DFT results

α-aluminum(III) oxide (R-3c, no. 167), arsenic incorporated on the aluminum sublattice (As_{Al}), M_tot = 0 μ_B at q = -2, M_tot = 1 μ_B at q = -3 / r²SCAN (remark: one charge is never the lowest (negative U); such barriers missed their lab check, and real ones can be far lower) / classical capture barrier from the configuration-coordinate curves (electron capture at charge -2) 0.41 eV
3C-carborundum, silicon interstitial (Si_{i}), M_tot = 0 μ_B at q = +4, M_tot = 1 μ_B at q = +3 / HSE (remark: depends on the cell's size; from an extrapolated curve; such barriers missed their lab check, and real ones can be far lower) / classical capture barrier from the configuration-coordinate curves (electron capture at charge +4) 0.92 eV